First-principles data

At the r2SCAN with spin–orbit coupling level, TlCrGeCl6 (P312) shows a Cr orbital moment for magnetization along [1 0 −0.03] of -0.018 μB and an orbital magnetic moment of chromium with spins along [120] of -0.018 μB. According to r2SCAN meta-GGA, Ba4 In2 O1 (P-1, No. 2) has an E_above_hull of 29 meV per atom, a cohesive energy (E_coh) of 3.39 eV atom⁻¹, a density of states at the Fermi energy of 0.27 per eV per atom, a Sommerfeld parameter γ from the bare DOS at EF of 4.48 mJ/(mol K²) and a mass density of 4.76 g/cc. According to r2SCAN meta-GGA, Ca2 In1 Ir2 (C2/c, No. 15) has a Vzz at the Ir nucleus of -16.0 ×10²¹ V/m² and an EFG asymmetry (Ir) of 0.52. According to r2SCAN with spin–orbit coupling, hole carriers in Ba3 Mg2 Sb4 (C2/m, No. 12) (remark: The undoped crystal's own electrons and holes change the coefficient by 10 μV/K or more up to 10²⁰ per cm³ at 300 K, up to 10²⁰ at 600 K and up to 10²⁰ at 900 K, and the second set's often at heavier doping and lower temperature too. Those values, of which some even have their sign reversed, hang on the overlap, and on giving electrons and holes the same relaxation time. r2SCAN can close a real gap. HSE06 gives these bands no gap) has a maximum PF/τ at 900 K of 5.5 ×10¹⁰ W/(m K² s). At the r2SCAN+rVV10 with HSE06 band edges level, a native Cd interstitial in ordered Mg0.25Cd0.75S (P-43m, No. 215) (remark: further charges may be stable) shows a (2+/+) thermodynamic transition level above the valence band edge of 2.53 eV, a (2+/+) thermodynamic transition level below the conduction band edge of 0.17 eV, a (+/0) thermodynamic transition level above the valence band edge of 2.64 eV and a (+/0) thermodynamic transition level below the conduction band edge of 0.06 eV. According to r2SCAN meta-GGA, Ir2 La3 Pd1 Sn3 (P-62m, No. 189) has an abs(CQ) for Ir of 829 MHz, a frequency of the uppermost Ir NQR line of 414 MHz, a Vzz at the Pd nucleus of 1.01 ×10²¹ V/m², an abs(CQ) for Pd of 16.1 MHz and a frequency of the uppermost Pd NQR line of 4.84 MHz. According to r2SCAN meta-GGA, Ba4CmIr3O12 (C2/m) has a density of states at the Fermi level with spin-orbit coupling of 0.18 per eV per atom. At the r2SCAN with spin–orbit coupling level, VFe3Pt12 (P4/mmm) shows a magneto-crystalline anisotropy energy density K_MCA of 0.80 MJ/m³, a magnetocrystalline anisotropy energy of 0.29 meV per magnetic atom, an anisotropy field Ba of 6.8 T, a κ (magnetic hardness) of 3.38 and an upper bound on (BH)_max of 18 kJ/m³. According to r2SCAN meta-GGA, a neutral Cr vacancy defect in Cr4 Cu1 Ni1 Se8 (F-43m, No. 216) (Cr-rich chemical potentials) (remark: ends as Ni on Cr's site, 4.3 Å from a vacancy of Ni) has a net moment change of -1.5 μB. According to r2SCAN meta-GGA, Mg1 Pd1 Pt1 Sc1 (P4mm, No. 99) has a Vzz at the Pt nucleus of -7.00 ×10²¹ V/m² and an EFG asymmetry (Pt) of 0.00. At the r2SCAN meta-GGA level, the 197Au Mössbauer resonance in Au1 Mg2 Pd2 Sc5 (P4/mbm, No. 127) shows a ΔEQ(Au) of 1.38 mm/s, a Vzz at the Au nucleus of 13.0 ×10²¹ V/m² and an EFG asymmetry (Au) of 0.00. According to r2SCAN meta-GGA, Au1 Ba2 Mg1 (Amm2, No. 38) has a Vzz at the Au nucleus of 12.1 ×10²¹ V/m² and an EFG asymmetry (Au) of 0.82. At the r2SCAN with HSE06 band edges level, a Cl-for-O substitution in orthorhombic perovskite BaTiO3 (reduced coordinates (0.5, 0.24, 0.27), position 4e) (remark: further charges may be stable; By its imaginary polar vibration the perfect crystal would distort at 0 K, and these numbers are for the undistorted form) shows a (+/0) thermodynamic transition level below the conduction band edge of 0.27 eV. At the r2SCAN meta-GGA level, the 197Au Mössbauer spectrum of CaAuSi (P-6m2) shows a ΔEQ(Au) of 4.50 mm/s, a Vzz at the Au nucleus of 42.4 ×10²¹ V/m² and an EFG asymmetry (Au) of 0.00. At the r2SCAN meta-GGA level, Cu2AuAl (Pmmn) shows a Vzz at the Au nucleus of -12.6 ×10²¹ V/m² and an EFG asymmetry (Au) of 0.25. According to r2SCAN meta-GGA, Au1 Ca4 Pd1 (C2/c, No. 15) has a Vzz at the Au nucleus of 8.41 ×10²¹ V/m² and an EFG asymmetry (Au) of 0.18. At the r2SCAN meta-GGA level, Au2 La4 N1 (I4/mmm, No. 139) shows a Vzz at the Au nucleus of 38.8 ×10²¹ V/m², an EFG asymmetry (Au) of 0.00, an abs(CQ) for Au of 514 MHz and a frequency of the uppermost Au NQR line of 257 MHz. According to r2SCAN meta-GGA, Cu2 Ni1 Pt2 (C2/m, No. 12) has a Vzz at the Pt nucleus of -5.03 ×10²¹ V/m² and an EFG asymmetry (Pt) of 0.37. According to r2SCAN meta-GGA, the 193Ir Mössbauer resonance in Al3 Ir2 La1 (Cmcm, No. 63) has a ΔEQ(Ir) of -4.11 mm/s, a Vzz at the Ir nucleus of -26.5 ×10²¹ V/m² and an EFG asymmetry (Ir) of 0.18. According to r2SCAN meta-GGA, F1 O2 Sb1 Sr1 (P2_1/m, No. 11) has an O a-axis RMS displacement at 298 K of 0.156 angstrom, a √⟨u_b²⟩ of O at 298 K of 0.090 angstrom, an rms displacement of O along c at 298 K of 0.111 angstrom, a F a-axis RMS displacement at 298 K of 0.117 angstrom, a √⟨u_b²⟩ of F at 298 K of 0.112 angstrom and an rms displacement of F along c at 298 K of 0.136 angstrom. According to r2SCAN meta-GGA, the 193Ir Mössbauer spectrum of Hf2FeIr (P4/mmm) has a ΔEQ(Ir) of -1.91 mm/s, a Vzz at the Ir nucleus of -12.4 ×10²¹ V/m² and an EFG asymmetry (Ir) of 0.00. At the r2SCAN with HSE06's shift level, amorphous Ge37Sb22Te41 (remark: a learned potential made the glass; this method failed a lab check: Tauc gap, between like materials) shows a calculated optical band gap (Tauc) of 0.378 eV. According to HSE06 hybrid DFT, delafossite CuFeO2 has a spin moment per Fe atom of 4.06 μB. Measurements on CuFeO2 (R-3m) find an ordered moment of 4.4 μB (delafosite, for Fe). At the r2SCAN+rVV10 level, AgAu2SnTe4 (I-42m) shows a Vzz at the Au nucleus of -0.99 ×10²¹ V/m², an EFG asymmetry (Au) of 0.00, an abs(CQ) for Au of 13.1 MHz and a frequency of the uppermost Au NQR line of 6.56 MHz.